* a free-standing (100) film of 6 cation layers cut from polar orthorhombic (Pca21) ZrO2, polar axis c, 1×2 cell, bare, doped with 1 Ba for Zr and 1 O vacancy per 51 Å² cell, dopants in the second cation layer: r2SCAN+rVV10 (remark: not checked against measurements; includes a lasting rearrangement of the host) mean Ba ECoN 6.9, average length of the bonds formed by barium 2.620 Å, average atoms-in-molecules (AIM) charge on barium 1.55 e, distance from the O vacancy to the nearest Ba atom 1.51 Å, bond-vector change averaged over bonds far from the dopants 0.03 Å